Q: What does HISS give for a neutral S-on-Te antisite defect (S_Te) (site 2 of 3) in Nb₂W₂S₅Te₃ (P3m1, no. 156) (supercell size: 36 atoms)?
A: The density of states N(E) averaged over approximately EF ± 0.4 eV is 0.341 states/eV per atom.

Task: estimate the PBEsol result for Ni substituting for Rh (site 1 of 2) in Ti6Rh7Al16 (Fm-3m) (1 in 7).
Answer: density of states N(E) averaged over approximately EF ± 0.4 eV 0.494 states/eV per atom

Q: What does r2SCAN give for Sr₂Pd₄Zn₅ (Fmmm, no. 69)?
A: The density of states N(E) averaged over approximately EF ± 0.4 eV is 0.338 states/eV per atom.

Q: What does r2SCAN+SOC give for a Hg substitutional on Al (Hg_Al) in WAl₁₂ (Im-3, no. 204) (1 out of 24)?
A: The density of states N(E) averaged over approximately EF ± 0.4 eV is 0.355 states/eV per atom.

Q: What does r2SCAN give for a neutral Ca-on-Au antisite defect (Ca_Au) in CaMg₂Au₂ (P4/mmm, no. 123) (supercell size: 30 atoms)?
A: The density of states N(E) averaged over approximately EF ± 0.4 eV is 0.465 states/eV per atom.

Task: estimate the r2SCAN result for a Ge substitutional on Sn (Ge_Sn) in AgGaSn₂ (P4/mmm, no. 123) (5% Ge doping) (remark: doubtful).
Answer: density of states N(E) averaged over approximately EF ± 0.4 eV 0.347 states/eV per atom

Task: estimate the r2SCAN result for a Zn substitutional on Cu (Zn_Cu) in TiPt₂Cu (P4/mmm, no. 123) (1 out of 8).
Answer: density of states N(E) averaged over approximately EF ± 0.4 eV 0.431 states/eV per atom

Q: What does r2SCAN-L give for a neutral Ru monovacancy (V_Ru) in RuAg₂Zn₅ (Fmmm, no. 69) (supercell size: 32 atoms)?
A: The density of states N(E) averaged over approximately EF ± 0.4 eV is 0.345 states/eV per atom.

Task: estimate the MS0 result for Mg₆ZnGa (Amm2, no. 38).
Answer: density of states N(E) averaged over approximately EF ± 0.4 eV 0.332 states/eV per atom

Q: What does TASK give for neutral B at an interstitial site (Bᵢ) in Rh₃PtTe₈ (C2/m, no. 12) (supercell size: 36 atoms)?
A: The density of states N(E) averaged over approximately EF ± 0.4 eV is 0.338 states/eV per atom.

Q: What does r2SCAN give for an I substitutional on Te (I_Te) in Sc₄CuTe (P2₁/m, no. 11) (1 out of 4)?
A: The density of states N(E) averaged over approximately EF ± 0.4 eV is 0.945 states/eV per atom.

Task: estimate the WC result for TiNbWAl₅ (P4/mmm, no. 123).
Answer: density of states N(E) averaged over approximately EF ± 0.4 eV 0.585 states/eV per atom